{"compound": "P diffusion along the coincidence interface of Mo(001) with TiN(001)", "system": "lattices matched 8:9 by surface cells, in-plane rotation 45°, TiN lattice strained to fit by -0.7% and -0.7%", "method": "DFT-PBEsol", "remark": "the same calculation in r2SCAN missed its lab check; an idealized interface", "migration barrier of the pair of substitutional P and a vacancy on Mo sites (along [010]) [eV]": 2.50, "migration barrier of the pair of substitutional P and a vacancy on Mo sites (along [-100]) [eV]": 2.50, "migration barrier of the P interstitial or interstitialcy (along [010]) [eV]": 2.31, "migration barrier of the P interstitial or interstitialcy (along [-100]) [eV]": 2.31}